{"compound": "triclinic KSbH2Br8", "space_group": "P-1, No. 2", "method": "HSE06", "calculated band gap E_g [eV]": 1.92}
{"compound": "rhombohedral Li2MnSn3O8", "space_group": "R-3m, No. 166", "method": "HSE06", "calculated band gap E_g [eV]": 2.18}
{"compound": "rhombohedral Zr2TaFe8Al", "space_group": "R3m, No. 160", "method": "HSE06", "calculated band gap E_g [eV]": 0.00}
{"compound": "tetragonal Ni2RhPtGe2", "space_group": "P4mm, No. 99", "method": "r2SCAN", "calculated band gap E_g [eV]": 0.00}